Q: What does r2SCAN meta-GGA give for lead dioxide [#61]?
A: The density is 10.46 g/cm³, the energy above competing phases is 38 meV/atom and the cohesive energy is 3.76 eV/atom.
In the lab, PbO2 (P42/mnm) shows a cohesive energy of 3.34 eV per atom (heats of formation). In the lab, PbO2 (plattnerite, P42/mnm) shows a density of 9.64 g/cm³.

Q: What does r2SCAN+rVV10 give for La4ThAu2Bi [I4/mcm]?
A: The density is 9.43 g/cm³, the energy above competing phases is 94 meV/atom, the cohesive energy is 4.87 eV/atom and the states at Fermi level is 0.79 per eV per atom.

Q: What does r2SCAN meta-GGA give for Co2Fe3Ca [#191]?
A: The density is 6.10 g/cm³, the energy above competing phases is 241 meV/atom, the cohesive energy is 4.17 eV/atom and the states at Fermi level is 0.50 per eV per atom.

Q: What does r2SCAN meta-GGA give for Mn3FeAl2Ta2N8 [Pc]?
A: The density is 6.34 g/cm³, the energy above competing phases is 68 meV/atom and the cohesive energy is 5.71 eV/atom.

Q: What does r2SCAN meta-GGA give for pyrochlore lanthanum stannate?
A: The density is 6.75 g/cm³, the energy above competing phases is -120 meV/atom and the cohesive energy is 5.93 eV/atom.

Q: What does r2SCAN meta-GGA give for ScAuO2 [#166]?
A: The density is 8.25 g/cm³, the energy above competing phases is 15 meV/atom and the cohesive energy is 5.69 eV/atom.

Q: What does rev-vdW-DF2 give for Ac6O5I6 [#25]?
A: The density is 7.38 g/cm³ and the energy above competing phases is 16 meV/atom.

Q: What does r2SCAN meta-GGA give for BaVO5SeF [#61]?
A: The density is 4.36 g/cm³, the energy above competing phases is -23 meV/atom and the cohesive energy is 5.10 eV/atom.

Task: estimate the r2SCAN+rVV10 result for Ti5LiO4 [#194].
Answer: density 4.78 g/cm³, energy above competing phases 35 meV/atom, cohesive energy 6.11 eV/atom and states at Fermi level 0.18 per eV per atom

Task: estimate the r2SCAN meta-GGA result for MnNi8Zn3N3 [Pmmm].
Answer: density 8.02 g/cm³, energy above competing phases 30 meV/atom, cohesive energy 4.15 eV/atom and states at Fermi level 0.50 per eV per atom

Q: What does r2SCAN+rVV10 give for GaCuCl4 [#112]?
A: The density is 3.23 g/cm³, the energy above competing phases is -34 meV/atom and the cohesive energy is 3.22 eV/atom.

Q: What does r2SCAN meta-GGA give for InPt4Ge3 [#36]?
A: The density is 13.52 g/cm³, the energy above competing phases is 13 meV/atom, the cohesive energy is 5.11 eV/atom and the states at Fermi level is 0.22 per eV per atom.

Task: estimate the r2SCAN meta-GGA result for Be2Pt3Y [#191].
Answer: density 12.87 g/cm³, energy above competing phases -43 meV/atom, cohesive energy 5.84 eV/atom and states at Fermi level 0.23 per eV per atom

Q: What does r2SCAN+U+rVV10 give for V2OF8 [#2]?
A: The density is 3.31 g/cm³ and the energy above competing phases is -8 meV/atom.

Q: What does r2SCAN meta-GGA give for Nb8Rb3O12 [#99]?
A: The density is 5.65 g/cm³, the energy above competing phases is 32 meV/atom, the cohesive energy is 6.16 eV/atom and the states at Fermi level is 0.27 per eV per atom.

Task: estimate the r2SCAN meta-GGA result for Ag2CrO2 [P-3m1].
Answer: density 7.64 g/cm³, energy above competing phases 8 meV/atom, cohesive energy 4.31 eV/atom and states at Fermi level 0.34 per eV per atom